First-principles data

Ti3Ru2Al (space group P4/mmm); PET-OMat-S (machine-learned potential); E_form -0.59 eV atom⁻¹
AgAl3CoHf3Pd (space group P-6); r2SCAN; E_form -0.50 eV atom⁻¹
Au2Br6Te (space group R-3); MACE-MPA-0+D3(BJ) (machine-learned potential); E_form -0.40 eV atom⁻¹
Ge4Hf4MoTaZr2 (space group I4mm); optB88-vdW (remark: doubtful: it includes the strain energy of another functional's geometry); E_form -0.29 eV atom⁻¹